Simulation summary

With r²SCAN + SOC, we obtain for GdVO4 (I41/a) an orbital magnetic moment of gadolinium with spins along c of 0.014 μB and a μ_orb of Gd (spins ∥ a) of 0.013 μB.

Calculations on electrons in Sb2SiTe4 (R-3m) with r²SCAN + SOC (remark: The undoped crystal's own electrons and holes change the coefficient by 10 μV/K or more up to 10¹⁹ per cm³ at 300 K, up to 10²⁰ at 600 K and up to 10²⁰ at 900 K, and the second set's often at heavier doping and lower temperature too. Those values, of which some even have their sign reversed, hang on the gap, and on giving electrons and holes the same relaxation time. r2SCAN usually makes a gap too narrow. HSE06 gives these bands a gap of 0.13 eV) yield a maximum PF/τ at room temperature with a Seebeck coefficient of at least 100 μV/K in magnitude of 7.8 ×10¹⁰ W/(m K² s).

With HSE06 + SOC, we obtain for p-type transport in BaAgBiTe3 (P21/m) a thermopower at room temperature for a doping level of 1e+21 cm⁻³ of 8 μV/K.

With DFT (r2SCAN), we obtain for Na2Ti6O13 (C2/m) an O rms displacement from equilibrium along a, ⟨u_a²⟩^(1/2), at 298 K of 0.088 Å, an rms displacement of O along the b axis at 298 K of 0.098 Å and a r.m.s. amplitude of thermal vibration of O along the c-axis at T = 298 K of 0.083 Å.

With r²SCAN+rVV10 shifted to the HSE06 gap, we obtain for BaPt(CN)4·4H2O (C2/c) a n at 589 nm of 2.55 and a linear absorption coefficient (direct transitions, 589 nm) of 25 per μm. In experiments on it, the refractive index is 1.6704 (monoclinic, yellow, at 589.6 nm).

Calculations on Ni2CoSi (P4/mmm) with r²SCAN + SOC yield an orbital magnetic moment of nickel with spins along c of 0.016 μB.

With HSE06 + SOC, we obtain for p-type transport in BiTeSe3 (P21/m) a thermopower at 600 K for a doping level of 1e+18 cm⁻³ of 1 μV/K, a thermopower at 600 K for a doping level of 1e+19 cm⁻³ of 1 μV/K and a thermopower at 600 K for a doping level of 1e+20 cm⁻³ of 1 μV/K.

Calculations on a Co-on-Nb substitution (Co_Nb) in glassy O71.43Nb28.57 (site average) with hybrid DFT (HSE06) (remark: this method failed its lab check; a learned potential made the glass) yield a transition level ε(−2/−3) measured from the VBM of 2.28 eV and a transition level ε(−2/−3) measured down from the CBM of 2.03 eV.

Calculations on Rh6PtSn (C2/m) with DFT (r2SCAN) yield an elastic constant C46 of 1.8 GPa.

Calculations on C6H3ClN3S2Se2 (P212121) with r²SCAN+rVV10 yield a C 2p orbital occupancy per atom of 2.4, an occupied C 2p band center relative to the valence band maximum of -6.98 eV, a H 1s orbital occupancy per atom of 0.6, an occupied H 1s band center relative to the valence band maximum of -6.97 eV, a N 2p orbital occupancy per atom of 3.3 and an occupied N 2p band center relative to the valence band maximum of -5.55 eV.

With DFT (r2SCAN), we obtain for YRh5 on a CdSe(000-1) substrate an interface energy of -0.34 J m-2.

Calculations on Na on Ba's site in KBaYSi2O7 (P21/c) (in the growth that favours it most) with r²SCAN with HSE06 band edges (remark: further charges may be stable) yield a midgap formation energy of -0.25 eV.

Calculations on Y4C2P (Cmcm) with DFT (r2SCAN) yield a volume per atom of 19.9 Å³ per atom.

Calculations on V2MnCoIr2Ga2 (P-4m2) with r²SCAN + SOC yield an orbital magnetic moment of vanadium with spins along c of 0.003 μB, an orbital magnetic moment of manganese with spins along c of 0.029 μB, an orbital magnetic moment of cobalt with spins along c of 0.027 μB, a μ_orb of V (spins ∥ a) of 0.013 μB, a μ_orb of Mn (spins ∥ a) of 0.015 μB and a μ_orb of Co (spins ∥ a) of 0.030 μB.

Calculations on double perovskite Gd2MgIrO6 with DFT (r2SCAN) yield an electric field gradient (EFG) Vzz at iridium nuclei of -28.5 ×10²¹ V/m², an EFG asymmetry parameter η at the Ir site of 0.20, a magnitude of the Ir quadrupole coupling constant of 561 MHz and a frequency of the uppermost Ir NQR line of 283 MHz.

Calculations on Sr3Pt2Ga4 (C2/m) with DFT (r2SCAN) yield an electric field gradient (EFG) Vzz at platinum nuclei of 25.2 ×10²¹ V/m² and an EFG asymmetry parameter η at the Pt site of 0.45.